{"compound": "V2CoB2", "space_group": "Immm", "method": "r2SCAN", "volume [A^3/atom]": 9.2}